Calculated properties

Within r2SCAN+rVV10, a Hf atom (bonded to 3 N and 5 C, and to F of the surface) of intact adsorbed HfCp(NMe2)3 on fluorinated m-HfO<sub>2</sub>(-111) slab with 18.3 F atoms per nm² of surface (coverage = 0.76/nm2) (remark: the surface is metastable, as it has a lower form; a bond of the surface opens) is found to have a Hf-N bond length (min) of 2.02 Å, a maximum bond distance r<sub>max</sub>(Hf–N) of 2.32 Å, a Hf-C bond length (min) of 2.47 Å, a maximum bond distance r<sub>max</sub>(Hf–C) of 2.58 Å, an adsorbate–surface Hf–F bond length of 2.38 Å and a height above the topmost non-hydrogen atom of the adsorbate-free surface of 2.8 Å.